Computed values

SOGGA11 gives a neutral Zr-site vacancy (8-fold site) in hexagonal zirconium tin carbide (Zr5Sn3C) (P6_3/mcm) (36-atom host supercell) (remark: doubtful: the average over energy may be far from the value at the Fermi level itself, and can even change the other way) a DOS within ~0.4 eV of E_F of 0.565 states/eV per atom.